B3LYP-D4/C-PCM run on second transition state (TS2) of In–As bond oxidation by H2O2 in water, In(OH)2(H2O)–AsH2 InAs model cluster, 4 further explicit waters, etchant at 1 mol/L, multistep oxidation; at this point: 2 H transfers finished: indium–arsenic separation along the bond to the leaving group = 2.666 angstrom, abs(ν_imag) = 637 cm-1
B3LYP-D4/C-PCM run on first transition state in the aqueous oxidation of the In-As bond of In(OH)2(H2O)-AsH2 (a cluster model of InAs) by H2O2 with H3O⁺, 3 further explicit waters, etchant at 1 mol/L, its parts already together, multistep oxidation; at this point: As-O forms and O-O breaks finished: indium–arsenic separation along the bond to the leaving group = 2.617 angstrom, abs(ν_imag) = 514 cm-1